Simulation summary

When Ag_5 cluster on 1L-WS2 (most stable isomer lying flat on the surface) is calculated with r2SCAN+rVV10 (remark: the flat form isn't level), the minimum Ag-Ag interatomic distance in the cluster is 2.67 Å, the nearest-neighbour distance to surface S is 2.60 Å, the net Bader charge of the cluster is 0.39 e, the ms of the cluster (Hirshfeld, net) is 0.5 μ_B and the binding energy of the cluster to the surface, relative to the free cluster in the same frozen geometry (positive if bound) is 1.97 eV. We ran r2SCAN+rVV10 on a 5-atom Ag cluster on monolayer MoS2 (lowest heaped or upright form) (remark: the program warned about an electronic state) and found that its minimum Ag-Ag interatomic distance in the cluster is 2.67 Å, its nearest-neighbour distance to surface S is 2.54 Å, its net Bader charge of the cluster is 0.54 e, its ms of the cluster (Hirshfeld, net) is 0.5 μ_B and its binding energy of the cluster to the surface, relative to the free cluster in the same frozen geometry (positive if bound) is 2.38 eV. We ran r2SCAN+rVV10 on an Ag_4 cluster adsorbed on the α-cristobalite SiO2(101) surface at a coverage of 4.9 single silanols/nm² (most stable isomer lying flat on the surface) (remark: may include a change of the surface itself) and found that its minimum Ag-Ag interatomic distance in the cluster is 2.59 Å, its nearest-neighbour distance to surface H is 2.34 Å, its net Bader charge of the cluster is 0.08 e, its ms of the cluster (Hirshfeld, net) is 0.0 μ_B and its binding energy of the cluster to the surface, relative to the free cluster in the same frozen geometry (positive if bound) is 1.37 eV. When a 2-atom Ag cluster on Ru(0001), with a full layer of H in fcc hollows (most stable isomer lying flat on the surface) is calculated with r2SCAN+rVV10, the minimum Ag-Ag interatomic distance in the cluster is 2.70 Å, the nearest-neighbour distance to surface H is 2.10 Å, the net Bader charge of the cluster is 0.40 e, the ms of the cluster (Hirshfeld, net) is 0.0 μ_B and the binding energy of the cluster to the surface, relative to the free cluster in the same frozen geometry (positive if bound) is 2.52 eV. We ran r2SCAN+rVV10 on Ag_5/Ge(100)-p(2×2), clean, asymmetric dimers (most stable isomer lying flat on the surface) and found that its minimum Ag-Ag interatomic distance in the cluster is 2.75 Å, its nearest-neighbour distance to surface Ge is 2.63 Å, its net Bader charge of the cluster is 0.35 e, its ms of the cluster (Hirshfeld, net) is 0.0 μ_B and its binding energy of the cluster to the surface, relative to the free cluster in the same frozen geometry (positive if bound) is 8.06 eV. When Ag5 cluster on Ti(0001) (most stable isomer lying flat on the surface) is calculated with PBEsol (remark: the program warned about an electronic state; the slab's magnetism may be an artefact), the minimum Ag-Ag interatomic distance in the cluster is 2.92 Å, the nearest-neighbour distance to surface Ti is 2.71 Å, the ms of the cluster (Hirshfeld, net) is 0.0 μ_B and the binding energy of the cluster to the surface, relative to the free cluster in the same frozen geometry (positive if bound) is 10.35 eV. We ran r2SCAN+rVV10 on Ag_6/Gr (most favorable stacked or standing-up configuration) and found that its minimum Ag-Ag interatomic distance in the cluster is 2.65 Å, its nearest-neighbour distance to surface C is 3.04 Å, its net Bader charge of the cluster is 0.07 e, its ms of the cluster (Hirshfeld, net) is 0.0 μ_B and its binding energy of the cluster to the surface, relative to the free cluster in the same frozen geometry (positive if bound) is 1.11 eV. We ran r2SCAN+rVV10 on the Ag_n cluster (n = 4) adsorbed on a 1T-phase HfS2 monolayer (most favorable stacked or standing-up configuration) and found that its minimum Ag-Ag interatomic distance in the cluster is 2.68 Å, its nearest-neighbour distance to surface S is 2.58 Å, its net Bader charge of the cluster is 1.12 e, its ms of the cluster (Hirshfeld, net) is 0.0 μ_B and its binding energy of the cluster to the surface, relative to the free cluster in the same frozen geometry (positive if bound) is 3.51 eV. We ran r2SCAN+rVV10 on Ag5 cluster on Ta(110) (most stable isomer lying flat on the surface) and found that its minimum Ag-Ag interatomic distance in the cluster is 2.87 Å, its nearest-neighbour distance to surface Ta is 2.76 Å, its net Bader charge of the cluster is -2.01 e, its ms of the cluster (Hirshfeld, net) is 0.0 μ_B and its binding energy of the cluster to the surface, relative to the free cluster in the same frozen geometry (positive if bound) is 12.81 eV. When Ag4 cluster on Cu(100) (most favorable stacked or standing-up configuration) is calculated with r2SCAN+rVV10, the minimum Ag-Ag interatomic distance in the cluster is 2.71 Å, the nearest-neighbour distance to surface Cu is 2.54 Å, the net Bader charge of the cluster is -0.15 e, the ms of the cluster (Hirshfeld, net) is 0.0 μ_B and the binding energy of the cluster to the surface, relative to the free cluster in the same frozen geometry (positive if bound) is 6.85 eV. When a 6-atom Ag cluster on bare cubic TaN(100), distorted (lowest flat-lying form) is calculated with PBEsol (remark: a soft, vacancy-free slab, unlike the real crystal), the minimum Ag-Ag interatomic distance in the cluster is 2.72 Å, the nearest-neighbour distance to surface N is 2.60 Å, the net Bader charge of the cluster is -0.83 e, the ms of the cluster (Hirshfeld, net) is 0.0 μ_B and the binding energy of the cluster to the surface, relative to the free cluster in the same frozen geometry (positive if bound) is 6.16 eV. When Ag6 cluster on Mo(110) (most stable isomer lying flat on the surface) is calculated with r2SCAN+rVV10, the minimum Ag-Ag interatomic distance in the cluster is 2.84 Å, the nearest-neighbour distance to surface Mo is 2.72 Å, the net Bader charge of the cluster is -1.30 e, the ms of the cluster (Hirshfeld, net) is 0.0 μ_B and the binding energy of the cluster to the surface, relative to the free cluster in the same frozen geometry (positive if bound) is 11.15 eV. When a 4-atom silver nucleus on the clean α-Al2O3(0001) surface (most stable isomer lying flat on the surface) is calculated with r2SCAN+rVV10 (remark: the flat form isn't level), the minimum Ag-Ag interatomic distance in the cluster is 2.73 Å, the nearest-neighbour distance to surface O is 2.46 Å, the net Bader charge of the cluster is 0.01 e, the ms of the cluster (Hirshfeld, net) is 0.0 μ_B and the binding energy of the cluster to the surface, relative to the free cluster in the same frozen geometry (positive if bound) is 3.61 eV. When a 5-atom Ag cluster on bare ZrN(100) (lowest flat-lying form) is calculated with r2SCAN+rVV10, the minimum Ag-Ag interatomic distance in the cluster is 2.69 Å, the nearest-neighbour distance to surface N is 2.69 Å, the net Bader charge of the cluster is -1.61 e, the ms of the cluster (Hirshfeld, net) is 0.0 μ_B and the binding energy of the cluster to the surface, relative to the free cluster in the same frozen geometry (positive if bound) is 6.40 eV.